DFT results

DFT (PBEsol) run on PtRuGeSi (space group Pmc21) finished: D_calc = 11.30 g/cm3, average nearest-neighbor distance ⟨d_NN⟩ = 2.430 Å, lattice constant a = 3.186 Å, unit cell dimension b = 6.427 Å, c lattice constant = 5.699 Å, mean distance d_avg of the 10 nearest atoms from the Ru site = 2.657 Å